Calculated properties

formula	case	functional	remark	net Ir atom uptake per ALD cycle at 100 °C [atoms/nm²]
thermal atomic layer deposition of iridium on Ir(211) from alternating pulses of Ir(hfac)(CO)2 and NH3	doses: 10 Pa for 2 s then 100 Pa for 10 s, with 5 s purges, hfac: hexafluoroacetylacetonate	a mean-field microkinetic model on RPBE//rev-vdW-DF2 (worse than guessing on published processes)	this model missed its lab check; every site acts as a step edge in the model; the precursor already loosens a ligand as it lands; the model has no sink for the precursor's carbon, so any that stays limits growth; no growth of Ir, with solid C favoured; that may be false, as this functional puts deposition too far uphill	0.00